Computed values

DFT (PBEsol) predicts that Y at the Σ13 (320)[001] STGB in fcc Cu (A = 0.69 nm² per solute) (remark: the same calculation in r2SCAN missed its lab check) has an E_seg,min (from a bulk Cu substitutional site, negative if bound) of -1.79 eV.